formula & system & theory & remark & log10 of the forward rate constant in s⁻¹ (200 °C) & log10 of the forward rate constant in s⁻¹ (300 °C) & log10 of the forward rate constant in s⁻¹ (400 °C) & log10 of the backward rate constant in s⁻¹ (300 °C, per site at unit coverages) \\
\hline
loss of one O atom from adsorbed HCHO to the Mo(110) surface, leaving CH₂* and O*, at a fluorine precoverage of 10.7 atoms per nm² & slab area 1.12 × 10⁻¹⁴ cm² per cell & harmonic transition-state theory on rev-vdW-DF2 & this method missed its lab check on clean surfaces' barriers; the layer rearranges into a higher form than its reference, and a lower one may exist; the layer has a lower arrangement that the search missed & 8.6 & 9.4 & 10.0 & -4.0 \\